formula, space group, functional, result
In2BSbAs2, "Imm2, no. 44", DFT-LDA, density of states within about 0.2 eV of the Fermi level 0.122 states/eV per atom
LiC2N3, "Cmcm, no. 63", DD-r2SCANH, computed band gap 7.1 eV